Compound	Space group	System	Functional	VBM depth below vacuum [eV]
Ge<sub>3</sub>C	P3m1	(11-20) facet, film 7.2 angstroms in thickness	PBEsol	4.51
Li2ClBr	P3m1	(11-20) surface, 12.0 Å film	PBE	7.18
zinc-blende SiGe	F-43m	(110) surface, 9.8 Å film, hydrogen-capped	rSCAN	4.70
CdZn2S2Se	Imm2	(100) surface, 3.9 Å film	AM05	5.84